Computed values

Task: estimate the r²SCAN+rVV10 result for C10H13BiCl2O2 (#2).
Answer: conduction-band effective mass at 17° to the b direction 5.5 mₑ, conduction-band effective mass at 20° from the normal to the (001) plane 8.0 mₑ and effective electron mass at 21° to the [1−11] direction 12 mₑ

Q: What does DFT-r2SCAN give for Ca3Al2N4 (C2/m)?
A: The effective electron mass at 11° to the [101] direction is 0.26 mₑ, the electron effective mass along [010] is 0.53 mₑ and the effective electron mass at 8° to the [10−1] direction is 0.57 mₑ.

Task: estimate the DFT-r2SCAN result for Ba2AuO3 (#63).
Answer: electron effective mass me* along the c direction 0.91 mₑ, conduction-band effective mass along a 1.3 mₑ and electron effective mass along [010] 1.6 mₑ

Q: What does DFT-r2SCAN give for Li3Sc3HfSe8 (#166)?
A: The electron mass m* in the basal (ab) plane is 0.60 mₑ and the electron effective mass me* along the c direction is 1.1 mₑ.

Q: What does DFT-r2SCAN give for KLu(CO3)2 (#15)?
A: The effective mass of electrons at an angle of 5° to the normal of the (100) plane is 1.0 mₑ, the electron effective mass along [010] is 1.1 mₑ and the electron effective mass in a direction tilted 5 degrees from the c axis is 2.8 mₑ.

Task: estimate the DFT-r2SCAN result for RaCaGe (#129).
Answer: electron mass m* in the basal (ab) plane 0.15 mₑ and electron effective mass me* along the c direction 1.4 mₑ

Q: What does r²SCAN+rVV10 give for C2HO2Br3 (C2/c)?
A: The effective mass of electrons at an angle of 3° to the normal of the (100) plane is 2.0 mₑ, the electron effective mass along [010] is 5.0 mₑ and the electron effective mass in a direction tilted 3 degrees from the c axis is 7.4 mₑ.

Q: What does DFT-r2SCAN give for CaHgO2 (#166)?
A: The electron mass m* in the basal (ab) plane is 1.1 mₑ and the electron effective mass me* along the c direction is 0.33 mₑ.

Q: What does DFT-r2SCAN give for La2MnZrS6 (#14)?
A: The electron effective mass along [010] is 1.2 mₑ, the effective mass of electrons at an angle of 3° to the normal of the (100) plane is 2.2 mₑ and the electron effective mass in a direction tilted 3 degrees from the c axis is 4.3 mₑ.

Q: What does DFT-r2SCAN give for Cs2SrAs2O7 (#15)?
A: The electron effective mass in a direction tilted 4 degrees from the c axis is 0.46 mₑ, the effective mass of electrons at an angle of 4° to the normal of the (100) plane is 0.49 mₑ and the electron effective mass along [010] is 0.50 mₑ.

Q: What does r²SCAN+rVV10 give for K5AgBi2 (#166)?
A: The electron mass m* in the basal (ab) plane is 0.18 mₑ and the electron effective mass me* along the c direction is 0.14 mₑ.

Q: What does r²SCAN+rVV10 give for YSb3Te6 (#11)?
A: The effective mass of electrons at an angle of 8° to the crystallographic a axis is 0.27 mₑ, the electron effective mass along [010] is 0.91 mₑ and the conduction-band effective mass at 8° from the normal to the (001) plane is 0.93 mₑ.

Task: estimate the r²SCAN+U result for Ca6VO8 (#139).
Answer: electron mass m* in the basal (ab) plane 4.8 mₑ and electron effective mass me* along the c direction 7.7 mₑ

Task: estimate the r²SCAN+rVV10 result for RhTeAt (C2/m).
Answer: electron effective mass in a direction tilted 8 degrees from the c axis 0.16 mₑ, electron effective mass along [010] 0.31 mₑ and effective mass of electrons at an angle of 8° to the normal of the (100) plane 0.46 mₑ

Q: What does r²SCAN+rVV10 give for SrPbO2 (#11)?
A: The electron effective mass along [010] is 0.67 mₑ, the effective mass of electrons at an angle of 7° to the crystallographic a axis is 0.78 mₑ and the conduction-band effective mass at 7° from the normal to the (001) plane is 2.8 mₑ.

Q: What does r²SCAN+U give for Li2MnO2F (#2)?
A: The conduction-band effective mass along a is 1.0 mₑ and the effective electron mass at 4° to the b* axis is 14 mₑ.

Task: estimate the DFT-r2SCAN result for LiMg2RuH7 (#194).
Answer: electron mass m* in the basal (ab) plane 0.67 mₑ and electron effective mass me* along the c direction 1.2 mₑ

Task: estimate the r²SCAN+rVV10 result for Ba3InSb3 (#64).
Answer: electron effective mass me* along the c direction 0.42 mₑ, conduction-band effective mass along a 0.55 mₑ and electron effective mass along [010] 0.56 mₑ

Task: estimate the DFT-r2SCAN result for CaZnF4 (I41/a).
Answer: electron mass m* in the basal (ab) plane 0.57 mₑ and electron effective mass me* along the c direction 0.60 mₑ

Task: estimate the r²SCAN+U result for CsNaFeO3 (#63).
Answer: electron effective mass me* along the c direction 0.85 mₑ and conduction-band effective mass along a 28 mₑ

Q: What does r²SCAN+rVV10 give for Bi5O7F (#12)?
A: The electron effective mass along [010] is 0.62 mₑ, the effective electron mass at 16° to the [10−1] direction is 0.98 mₑ and the effective electron mass at 6° to the [101] direction is 5.4 mₑ.

Task: estimate the r²SCAN+rVV10 result for Pb2(CN2)Br2 (C2/m).
Answer: conduction-band effective mass at 20° from the normal to the (001) plane 0.49 mₑ, electron effective mass along [010] 0.54 mₑ and effective mass of electrons at an angle of 20° to the crystallographic a axis 1.0 mₑ

Q: What does r²SCAN+U give for LaAcCr2O8 (#119)?
A: The electron effective mass me* along the c direction is 1.2 mₑ.

Q: What does r²SCAN+rVV10 give for C16H8F3NS3 (#2)?
A: The effective electron mass at 27° to the [101] direction is 2.4 mₑ and the effective electron mass at 28° to the [10−1] direction is 4.1 mₑ.

Task: estimate the DFT-r2SCAN result for ZnTa2O6 (#12).
Answer: electron effective mass along [010] 1.4 mₑ, effective mass of electrons at an angle of 2° to the normal of the (100) plane 2.1 mₑ and electron effective mass in a direction tilted 2 degrees from the c axis 3.4 mₑ

Task: estimate the DFT-r2SCAN result for CuGeO3 (#148).
Answer: electron mass m* in the basal (ab) plane 9.0 mₑ and electron effective mass me* along the c direction 7.0 mₑ

Task: estimate the r²SCAN+rVV10 result for K2SnBr6 (P4/mnc).
Answer: electron mass m* in the basal (ab) plane 0.52 mₑ and electron effective mass me* along the c direction 0.47 mₑ

Q: What does DFT-r2SCAN give for SrLa2HfO6 (R3)?
A: The electron mass m* in the basal (ab) plane is 0.88 mₑ and the electron effective mass me* along the c direction is 0.49 mₑ.

Task: estimate the DFT-r2SCAN result for Gd3CuSnS7 (#173).
Answer: electron mass m* in the basal (ab) plane 2.4 mₑ and electron effective mass me* along the c direction 0.52 mₑ

Q: What does r²SCAN+rVV10 give for C34H22N2S6 (P-1)?
A: The conduction-band effective mass along a is 0.62 mₑ.

Task: estimate the r²SCAN+U+rVV10 result for RbCuFe2Cl8 (#12).
Answer: electron effective mass along [010] 2.2 mₑ

Q: What does DFT-r2SCAN give for Mg3(PO4)2-III?
A: The effective electron mass at 16° to the [10−1] direction is 0.47 mₑ, the effective electron mass at 13° to the b* axis is 0.49 mₑ and the effective electron mass at 12° to the [101] direction is 0.50 mₑ.